First-principles data

Task: estimate the PBEsol result for orthorhombic Hg4TeSeS2 in Fmm2 (fixed In4TeSeS2 cell) (remark: doubtful).
Answer: mean density of states in a window of roughly ±0.2 eV centred on EF 0.275 states/eV per atom

Q: What does PBE+D3 give for hexagonal Hg in P6/mmm (under uniaxial strain of -0.8% in the [0001] direction) (remark: doubtful)?
A: The mean density of states in a window of roughly ±0.2 eV centred on EF is 0.155 states/eV per atom.